formula	symmetry	case	theory	remark	result
Si0.5Ge0.5(100)-(2×1):Cl with one Cl per dimer atom	-	surface Cl atom (bonded to Ga of the adsorbate; 0.6 Å below the adsorbate-free surface's top heavy atom) beside reacted GaEt3 (split into C4H10ClGa (with Cl from the slab, on Cl) and C2H5 (on Ge)), coverage 0.82 per nm²	r2SCAN+rVV10	one random arrangement of the alloy; other products may be lower	bond length Cl-Ga (to the adsorbate) 2.28 Å
theta-Al2O3	C2/m, no. 12	Fe diffusing interstitially, path: the lowest for long-range travel along one line, charge +1	DFT-HSE06	not checked against measurements	migration barrier 0.24 eV; migration volume (positive if pressure raises the barrier) 0.1 Å³
clean (0001) surface of hexagonal La2O3	-	surface O atom (bonded to 4 La; 0.8 Å below the adsorbate-free surface's top heavy atom) beside intact adsorbed acetic acid, coverage 0.83 per nm²	PBEsol ΔSCF on r2SCAN+rVV10 geometries	its lab check passed, but had no case like this; at best metastable, as a reacted form is lower; a little less sure, as it converged slowly	core-level O 1s binding energy (from the vacuum level of the adsorbate-free surface, calibrated to one measured line) 533.33 eV
C solute at the Σ5(001) twist GB in bcc W	-	interstitial, 1.0 solute atoms per nm²	DFT-r2SCAN	-	shortest C-W distance 2.16 Å; Bader charge of the C solute -1.63 e; expansion normal to the boundary, relative to the clean one 0.02 Å